Q: What does DFT (PBEsol) give for La4ZnCdAs8 in I-42m, #121 (+1.5% uniaxial strain along [100])?
A: The calculated band gap is 0.00 eV.

Task: estimate the TM result for Ca2Fe2Pb2C in C2/m.
Answer: calculated band gap 0.00 eV

Task: estimate the HSE06 hybrid DFT result for Pd2NiSn in P4/mmm.
Answer: calculated band gap 0.00 eV

Q: What does rev-vdW-DF2 give for Ga3AlSe2S2 in P3m1 (+2.4% uniaxial strain along [1-100], other dimensions held)?
A: The calculated band gap is 1.11 eV.